First-principles data

Task: estimate the hybrid DFT (HSE06) result for YNbIr2Sb2 [Pmn21].
Answer: formation energy -1.0 eV/atom